DFT results

| Crystal | Space group | System | Theory | Calculated electronic band gap [eV] | observed |
|---|---|---|---|---|---|
| Zn₂CaP₂ | P-3m1, #164 | - | HSE06 | 1.52 | - |
| SnGa₂CuSr | Imm2, #44 | in the SrAuGa₂Sn lattice | HSE06 | 0.00 | - |
| Sr₄AsBiO | I4mm, #107 | - | r²SCAN+D3(BJ) | 1.47 | - |
| Lu₂AsBi | R-3m, #166 | +2.4% (0001) biaxial strain, out-of-plane dimension fixed | HISS | 0.00 | - |
| ordered CaCuAs₀.₅Sb₀.₅ | P-6m2, #187 | biaxial ε_∥ = +1.2%, (10-10) plane | PBEsol | 0.00 | - |
| rock-salt ScSe | Fm-3m | - | r²SCAN-L | 0.00 | - |
| CaBa₂S₃ | P-3m1, #164 | - | HSE06 | 3.05 | - |
| chalcopyrite ZnSnP2 | I-42d | -0.8% uniaxial strain along [001] | LDA | 0.63 | unstrained ZnSnP2 (I-42d): band gap 1.66 eV |
| Al₂Be₂Si₂P₅N | P1, #1 | uniaxially strained by -3.6% along [100], zero transverse strain | M08-HX | 3.61 | - |
| BaMgPH | P63mc | - | TASK | 2.35 | - |
| VMoCr₂N₄ | P3m1, #156 | biaxial ε_∥ = +1.6%, (0001) plane | HSEsol+SOC | 0.00 | - |
| IrRuEuGe₂ | F222, #22 | - | HSE06 | 0.00 | - |